## InAl3P4 (space group P-43m), germanium substitutional on phosphorus, chemically ordered alloy
DD-RSH-CAM results
remark: this method missed its lab check
ε(1+/0) − E_v: 0.39 eV
E_c − ε(1+/0): 2.16 eV
ε(0/1-) − E_v: 0.89 eV
E_c − ε(0/1-): 1.66 eV

## amorphous In-Ga-Zn oxide (In:Ga:Zn = 1:1:4), O atom (bonded to 2 In and 2 Zn; 3.92 Å from the defect) at interstitial H (charge +1; as a hydroxyl; nearest metals Zn at 2.4 Å, Zn at 2.5 Å, Zn at 2.5 Å, Zn at 2.7 Å and In at 3.2 Å)
DFT (r2SCAN) results
remark: not checked against measurements; a learned potential made the glass; without the cell's charged background, about 0.2 eV higher per unit of positive charge; with the core hole its sign may differ
O 1s binding energy shift without final-state effects, relative to the O average in the defect-free film: 0.13 eV
initial-state ΔBE(O 1s) vs. the same atom without the defect: 0.07 eV

## MoSi2 (space group I4/mmm), (001) cleavage through a layer of substitutional Ni on Mo sites, C11b structure with 2.44 Ni atoms per nm² (equivalently 1 per 4 2D primitive cells), neutral cell, separation between planes 1.33 Å apart, both cleavage faces terminated by Si
DFT (r2SCAN) results
rigid decohesion energy at an opening of 2.2 Å: 4.053 J m-2
unrelaxed W_sep at large separation: 4.397 J m-2

## decomposition of SiClI2* into SiClI* and I* over Ni/Si-terminated NiSi(010) (lattice constants ordered b < a < c)
harmonic transition-state theory on optB88-vdW//rev-vdW-DF2 results
remark: the same calculation in rev-vdW-DF2 missed its lab check on barriers; the barrier may be too low, as DFT didn't follow the whole path
log10(k_1/s⁻¹), forward step, T = 200 °C: 11.5
log10(k_1/s⁻¹), forward step, T = 300 °C: 11.7
log10(k_1/s⁻¹), forward step, T = 400 °C: 11.8
log10 of the backward rate constant in site⁻¹ s⁻¹ at 300 °C and unit coverages: 4.3

## ZrC (space group Fm-3m), O bound to the C vacancy, O in 6-fold Zr coordination
PBEsol on rescaled r2SCAN geometries results
remark: not checked against measurements
ZPE-uncorrected E_bind(O_i–vacancy) with attraction taken as positive: 4.47 eV
vacancy trap binding energy for the oxygen interstitial (attraction positive, r2SCAN ZPVE included): 4.47 eV

## a-GaZnO (Ga:Zn = 2:1), O atom (bonded to 2 Ga and 1 Zn; 2.18 Å from the defect) at interstitial H (charge +1; as a hydroxyl; nearest metals Zn at 2.3 Å, Ga at 2.4 Å, Zn at 2.8 Å, Ga at 3.0 Å and Ga at 3.1 Å)
DFT (r2SCAN) results
remark: such values missed their lab check; a learned potential made the glass; the sign means little, as η is near 1
C_Q (e²qQ/h) of ¹⁷O: -4.32 MHz
η_Q: 1

## PbZrO3 (space group Pbam), bromine substitutional on oxygen, site 4f (2 Zr neighbours, ⟨d⟩ = 2.05 Å)
hybrid DFT (HSE06) results
remark: a lower state may be missing; this method missed its lab check
most positive stable charge: 1 e
q_min (lowest stable charge state): -1 e

## Mg_Co defect 3.8 Å beneath the Co/Si-terminated (110) surface of CoSi2
rev-vdW-DF2 results
vertical position of Mg above the clean surface's outermost atoms: -3.32 angstrom
Mg off-centering distance: 0.48 angstrom
distance from the magnesium atom to its nearest silicon neighbor: 2.59 angstrom
Bader net atomic charge Q(Mg): 1.44 e
maximal displacement magnitude among host atoms: 0.71 angstrom

## Zn segregated to the coincidence interface between Cu(001) and TiN(001), one impurity atom per 0.83 nm², near-coincidence match of 13:9 surface cells, in-plane rotation 33.7°, misfit accommodated by straining TiN 1.5% and 1.5%
DFT (r2SCAN) results
remark: not checked against measurements; an idealized interface, with no sites tried inside the TiN
ΔE_seg (free surface) for a solute moving from a bulk Cu substitutional site onto the TiN fracture surface, negative if bound: 1.51 eV

## elementary step CH3CH2OH* ⟶ CH3CH2O* + H* on a Rh(111) surface precovered with hexafluoroacetylacetonate at 1.3 nm⁻², 1.57 nm² cell, hfac: hexafluoroacetylacetonate
optB88-vdW//rev-vdW-DF2 results
remark: the same calculation in rev-vdW-DF2 missed its lab check on clean surfaces' barriers; any barrier to entering the layer is left out
E_TS relative to the gas-phase reactant: -0.15 eV

## amorphous mixed oxide of indium, gallium and zinc in the atomic proportions 3:1:2, Zn atom (bonded to 3 O; 3.61 Å from the defect) at an O vacancy with one H 3.6 Å away (charge -1; as H on metal; the missing O was bonded to 3 In and 1 Ga; the metals nearest to the vacant site are Zn at 1.5 Å, Ga at 1.6 Å, In at 2.5 Å, Zn at 2.8 Å and Zn at 3.5 Å)
DFT (r2SCAN) results
remark: such values missed their lab check; a learned potential made the glass; it may ionize in a larger cell; metals trap two of the electrons, and in HSE06 such forms are almost never as stable as charge +1
⁶⁷Zn quadrupolar coupling constant C_Q: 49.5 MHz
η_Q: 0.37

## asymmetric-dimer Si0.5Ge0.5(100)-p(2×2) dosed from the pristine state to 6.5 adsorbed O per nm², removal of one surface atom as Si(g), surface area of 1.23 nm² per cell
r2SCAN+rVV10 results
remark: not checked against measurements; a rebuilt layer, which a real surface needn't reach; an upper bound; one random arrangement of the alloy
E_rem, lowest value among the sites found, any ligands sourced from the surface: 6.14 eV